First-principles data

1. clean α-quartz SiO2(0001) terminated with Si–O–Si bridges, reaction GaMe3 → GaMe2* + Me* (dissociative adsorption), 1.44 nm² cell: r2SCAN+rVV10 (remark: not checked against measurements) adsorption energy E_ads of the reactant (negative = exothermic) -0.50 eV
2. Si(111) with a monolayer of H (one on each outermost Si atom), etch step (*Si)3SiBr + H2O(g) → (*Si)2SiBr(OH) + *SiH (H2O breaking the Si-Si back bond), 1.15 nm² cell: rev-vdW-DF2//r2SCAN+rVV10 (remark: not checked against measurements) adsorption energy E_ads before reaction (negative = exothermic) -0.17 eV, product energy relative to the separated reactants 0.20 eV